Calculated properties

| Formula | Space group | Case | Functional | Remark | Result |
|---|---|---|---|---|---|
| diamond cubic elemental silicon | Fd-3m | manganese interstitial defect, charge +1, spin 2, about C3v symmetry, nucleus: Si with 4 Si at 2.35 to 2.43 Å and 1 Mn at 2.40 Å, 2.4 Å from the atom with the most spin | DFT-HSE06 | - | net spin on the atom (in its Voronoi cell) 0.037 electrons; net s spin on the atom (in its PAW sphere) -0.006 electrons; net p spin on the atom (in its PAW sphere) 0.014 electrons; net d spin on the atom (in its PAW sphere) -0.002 electrons |
| 4H-carborundum | - | carbon interstitial, 4H polytype, charge -1, spin 1/2, about Cs symmetry, nucleus: Si with 4 C at 1.78 to 1.90 Å, 1.78 Å from the atom with the most spin, the higher in isotropic coupling's size of 2 such | DFT-HSE06 | - | net spin on the atom (in its Voronoi cell) 0.017 electrons; net s spin on the atom (in its PAW sphere) -0.004 electrons; net p spin on the atom (in its PAW sphere) -0.009 electrons; net d spin on the atom (in its PAW sphere) 0.015 electrons |
| monoclinic hafnium dioxide | P21/c | gold interstitial defect, charge 0, spin 1/2, about C1 symmetry, nucleus: Au with 3 O at 2.17 to 2.35 Å and 4 Hf at 2.59 to 2.81 Å, part of the defect and with the most spin | r2SCAN on HSE06 geometries | this charge is never the stable one | net spin on the atom (in its Voronoi cell) 0.281 electrons |
| beta-trisilicon tetranitride | P63/m | hydrogen interstitial defect next to a hydrogen interstitial defect, charge -1, spin 1/2, about Cs symmetry, nucleus: Si with 4 N at 1.74 to 1.85 Å, with the most spin, mean of 2 alike | PBEsol on HSE06 geometries | this charge is never the stable one | net spin on the atom (in its Voronoi cell) 0.219 electrons |
| α-quartz SiO2 | P3221 | F on O's site next to P on Si's site, charge -1, spin 1/2, about C1 symmetry, nucleus: Si with 3 O at 1.67 to 1.71 Å, 1 F at 1.69 Å and 1 P at 2.47 Å, 2.47 Å from the atom with the most spin | DFT-HSE06 | this charge is never the stable one | net spin on the atom (in its Voronoi cell) 0.254 electrons; net s spin on the atom (in its PAW sphere) 0.056 electrons; net p spin on the atom (in its PAW sphere) 0.068 electrons; net d spin on the atom (in its PAW sphere) 0.018 electrons |
| zincblende Si0.5Ge0.5 | - | silicon interstitial, an ordered alloy, charge +1, spin 1/2, about C1 symmetry, nucleus: Si with 4 Ge at 2.39 to 2.41 Å, 3.29 Å from the atom with the most spin | r2SCAN on HSE06 geometries | this charge is never the stable one; sensitive to the k-mesh | net spin on the atom (in its Voronoi cell) 0.011 electrons |
| zircon-type hafnium(IV) silicate | - | oxygen divacancy, charge -1, spin 1/2, about C1 symmetry, nucleus: Hf with 7 O at 2.11 to 2.28 Å, 3.49 Å from the atom with the most spin | PBEsol on HSE06 geometries | this charge is never the stable one | net spin on the atom (in its Voronoi cell) 0.120 electrons |